Compound, Space group, Functional, Shear modulus G [GPa], Young's modulus [GPa]
V2O5, P4/n, r2SCAN+U+rVV10, 38, 86
NaGaSb4, Pnma, r2SCAN+rVV10, 16, 41
MoSI, F-43m, DFT-r2SCAN, 34, 83
Pb4SnSe5, I4/m, r2SCAN+rVV10, 31, 78
Nb2ON2F, C2/m, DFT-r2SCAN, 56, 147
CsBiS2, C2/c, DFT-r2SCAN, 7, 17
BeH2, P4_2/mnm, DFT-r2SCAN, 73, 169
Nb8MoC9, P-31m, DFT-r2SCAN, 207, 509